DFT results

hybrid DFT (HSE06) gives the (110) Ni₂W surface [Immm, No. 71] (thickness t = 6.4 Å) (remark: doubtful: it includes the strain energy of another functional's geometry) a γ_surf of 2.71 J/m2. DFT (LDA) predicts that the (110) Au₄RhY₅ surface [P4/mmm, No. 123] (thickness t = 9.9 Å) (remark: doubtful: it includes the strain energy of another functional's geometry) has a γ_surf of 1.37 J/m2. hybrid DFT (HSE06) predicts that the (100) ordered Rb₀.₈K₀.₂F surface [I4/mmm, No. 139] (thickness t = 7.9 Å) has a γ_surf of 0.33 J/m2. DFT (PBEsol) gives the (001) surface of ZrIr2Si [Cmcm] (3.4 Å film) a γ_surf of 3.38 J/m2. optB88-vdW gives the (110) IrV₃ surface [Fm3̄m, No. 225] (thickness t = 6.3 Å) (remark: doubtful: it includes the strain energy of another functional's geometry) a γ_surf of 3.10 J/m2. hybrid DFT (HSE06) gives the (100) surface of Ni4Au2Sn7 [C2/m] (6.6 Å film) (remark: doubtful: it includes the strain energy of another functional's geometry) a γ_surf of 0.93 J/m2. DFT (r2SCAN) predicts that the (110) ZnNi₂Mo surface [P4/mmm, No. 123] (thickness t = 9.3 Å) has a γ_surf of 2.42 J/m2. vdW-DF3-opt2 gives the (100) La₂OSe₂ surface [Cmc2₁, No. 36] (thickness t = 8.3 Å) (remark: doubtful: it includes the strain energy of another functional's geometry) a γ_surf of 0.96 J/m2. HISS+SOC predicts that the (110) BiAlPt₂Zr₂ surface [I4̄2d, No. 122] (thickness t = 6.7 Å) (remark: doubtful: it includes the strain energy of another functional's geometry) has a γ_surf of 1.83 J/m2. hybrid DFT (HSE06) gives the (100) RhLaGe surface [I4₁md, No. 109] (thickness t = 8.7 Å) (remark: doubtful: it includes the strain energy of another functional's geometry) a γ_surf of 1.15 J/m2. DFT (r2SCAN) gives the (001) SnNa₄Se₄ surface [P4̄2₁c, No. 114] (thickness t = 14.5 Å) a γ_surf of 0.36 J/m2. PET-OMAD-S (machine-learned potential) predicts that the (112̄0) ZnCaPH surface [P6₃mc, No. 186] (thickness t = 7.9 Å) has a γ_surf of 0.80 J/m2. DFT (LDA) predicts that the (11-20) surface of K2SiH6 [P-3m1] (7.9 Å film) (remark: doubtful: it includes the strain energy of another functional's geometry) has a γ_surf of 0.50 J/m2. DFT (r2SCAN) predicts that the (100) Ni₂SrP₂ surface [I4/mmm, No. 139] (thickness t = 3.9 Å) has a γ_surf of 0.91 J/m2. mBEEF predicts that the (101) surface of PtTe [P42/mmc] (10.2 Å film) (remark: doubtful: it includes the strain energy of another functional's geometry) has a γ_surf of 0.57 J/m2. r²SCAN+rVV10 predicts that the (100) ordered AgTe₀.₅S₀.₅ surface [Cmc2₁, No. 36] (thickness t = 6.7 Å) (remark: doubtful: it includes the strain energy of another functional's geometry) has a γ_surf of 0.32 J/m2. PET-MAD-S 1.6 (machine-learned potential) gives the (100) surface of Cd5SSe4 [I-4m2] (6.4 Å film) a γ_surf of 0.42 J/m2. DFT (LDA) gives the (112̄0) OsCrKO₆ surface [P312, No. 149] (thickness t = 10.2 Å) (remark: not the ground state; doubtful: it includes the strain energy of another functional's geometry) a γ_surf of 0.29 J/m2. hybrid DFT (HSE06) gives the (110) Ca₂Ge₃O₈ surface [C2/m, No. 12] (thickness t = 15.4 Å) a γ_surf of 0.88 J/m2. DFT (PBEsol) predicts that the (112̄0) Cu₂NiCo₃ surface [P6̄m2, No. 187] (thickness t = 6.2 Å) has a γ_surf of 2.56 J/m2. N12 gives the (11-20) surface of Hg2Zn3SeTe4 [R3m] (4.4 Å film) (remark: doubtful: it includes the strain energy of another functional's geometry) a γ_surf of 0.09 J/m2. DFT (LDA) gives the (010) PdHfSi₂ surface [Pmc2₁, No. 26] (thickness t = 13.9 Å) (remark: doubtful: it includes the strain energy of another functional's geometry) a γ_surf of 2.86 J/m2. DFT (r2SCAN) gives the (001) ordered Ge₀.₅Si₀.₅O₂ surface [P4̄2₁m, No. 113] (thickness t = 11.2 Å) a γ_surf of 2.76 J/m2. SevenNet-0 (machine-learned potential) gives the (001) In₆Co₄Ca surface [I4̄2m, No. 121] (thickness t = 9.5 Å) a γ_surf of 0.80 J/m2.